DFT results

Calculations on zinc-blende GaAs in F-43m (+4.5% uniaxial strain along [001], other dimensions held) with r2SCAN yield a mean nearest-neighbour distance of 2.491 angstrom, a shortest bond length from As to its first coordination sphere of 2.491 angstrom and a maximum first-shell As–neighbour separation r_max of 2.491 angstrom. With r2SCAN, we obtain for SrGa₃Si in I4mm (on the lattice of SrAl3Si) a mean nearest-neighbour distance of 2.755 angstrom and a mean radius of the first coordination shell around the gallium site of 2.620 angstrom. Calculations on RbK₂LaCl₆ in R3 (+4.5% uniaxial strain along [0001], other dimensions held) with r2SCAN yield a mean nearest-neighbour distance of 2.932 angstrom, a shortest bond length from Cl to its first coordination sphere of 2.816 angstrom and a maximum first-shell Cl–neighbour separation r_max of 3.269 angstrom. With r2SCAN, we obtain for HfB in Pnma (on the lattice of TiB) a mean nearest-neighbour distance of 2.083 angstrom and an average of the 7 shortest interatomic distances from the Hf site of 2.388 angstrom. With r2SCAN, we obtain for BaCoNiAs₂ in I4̄m2 (on the lattice of BaCoNiP2) a mean nearest-neighbour distance of 2.488 angstrom and an average of the 4 shortest interatomic distances from the As site of 2.294 angstrom. With r2SCAN, we obtain for BaPdAlSi₂ in I4̄m2 (on the lattice of CaPdAlSi2) a mean nearest-neighbour distance of 2.605 angstrom and an average of the 16 shortest interatomic distances from the Ba site of 3.235 angstrom. With r2SCAN, we obtain for Ba₂RhVO₆ in Fm3̄m (on the lattice of Ba2RhTaO6) a mean nearest-neighbour distance of 2.142 angstrom and an average of the 6 shortest interatomic distances from the V site of 1.938 angstrom. With r²SCAN+rVV10, we obtain for Sn₂Cd₂STe₂Se in Pm (on the lattice of Sn2Ge2STe2Se) a mean nearest-neighbour distance of 2.722 angstrom and an average of the 3 shortest interatomic distances from the Cd site of 2.789 angstrom.